Calculated properties

The (110) face of InP (indium phosphide) (12.5 Å film) was studied in HSE06@PBE, where its valence band maximum below the vacuum level equals 5.58 eV. Measurements on it find an ionisation energy of 5.69 eV (zincblende, (110) face, 300 K, photoemission).
The (11-20) surface of VMoN2 (P-6m2) (6.9 Å film) was studied in GGA-PBEsol, where its density of states within about 0.2 eV of the Fermi energy equals 0.562 states/eV per atom.
Within r²SCAN, AlSb (aluminum antimonide) is found to have a formation energy from the elements of -0.26 eV per atom. As measured, AlSb (F-43m) has a formation enthalpy of -50.4 kJ/mol (zincblende, 298.15 K).
Within HSE, gallium substituting for aluminum in AlInO3 (P63/mmc, No. 194) (1 in 8) is found to have a calculated max. energy gap near EF of 3.916 eV and a calculated HOMO-LUMO energy gap ΔEHL of 3.916 eV.
wurtzite silicon carbide (11-20) (6.2 Å film, hydrogen-capped) was studied in GGA-PBE, where its distance between the slab's top and bottom atomic planes, not counting H equals 4.603 Å and its d_min (non-H atoms only) equals 1.876 Å.
Neutral hydrogen in an interstitial position in ordered Al0.5Ga0.5N (P3m1, No. 156) (36-atom cell) was studied in DFT-LDA, where its largest local magnetic moment (spin contribution) equals 0.229 Bohr magnetons.
A sheet of Ga2TeSe (R3m) (1 layer) was studied in PBE+D3 (remark: doubtful: it includes the strain energy of another functional's geometry), where its formation energy from the elements equals -0.39 eV per atom.
Within optB88-vdW, the (010) surface of BaN2 (C2/c) (6.5 Å film) is found to have an E_vac − EF of 1.84 eV.
chalcopyrite copper gallium diselenide (110) (I-42d, No. 122) (6.0 Å film) was studied in GGA-PBE, where its EA equals 4.55 eV. In experiments on CuGaSe2 (I-42d), the electron affinity is 4 eV.
Within r²SCAN, the (11-20) surface of ScCu2GaO4 (P-3m1) (6.2 Å film) is found to have a calculated min. direct gap of 1.369 eV.
Within GGA-PBE, Co substituting for Ru in Ru (Fm-3m) (1 in 27) (remark: doubtful) is found to have a net spin magnetic moment per cell of 0.599 Bohr magnetons and a largest local magnetic moment (spin contribution) of 0.883 Bohr magnetons.
The (001) face of Na3PSe4 (sodium tetraselenophosphate) (P-421c, No. 114) (11.2 Å film) was studied in GGA-PBEsol (remark: doubtful: it includes the strain energy of another functional's geometry), where its surface energy σ equals 0.30 J m-2.